5-layer stack of WSe2 in AbA CaC AcA CaC AcA stacking, sites lettered from the bottom, anions in capitals by r²SCAN+rVV10 (remark: not checked against measurements) -> CB edge position (0.53 of the way from the zone centre to K) vs. top vacuum level -3.847 eV, proportion of the conduction-band-edge state localised in layer 1 from the bottom 4 %, proportion of the conduction-band-edge state localised in layer 2 from the bottom 21 %, proportion of the conduction-band-edge state localised in layer 3 from the bottom 35 %, proportion of the conduction-band-edge state localised in layer 4 from the bottom 29 %, proportion of the conduction-band-edge state localised in layer 5 from the bottom 10 %
van der Waals stack of 5 MoS2 sheets in the order AbA, BcB, AbA, CaC, AbA, sites lettered from the bottom, anions in capitals by r²SCAN+rVV10 (remark: not checked against measurements) -> vacuum-aligned CBM at K (top-side vacuum reference) -4.442 eV, proportion of the conduction-band-edge state localised in layer 1 from the bottom 0.00 %, proportion of the conduction-band-edge state localised in layer 2 from the bottom 0.00 %, proportion of the conduction-band-edge state localised in layer 3 from the bottom 0.00 %, proportion of the conduction-band-edge state localised in layer 4 from the bottom 100 %, proportion of the conduction-band-edge state localised in layer 5 from the bottom 0.00 %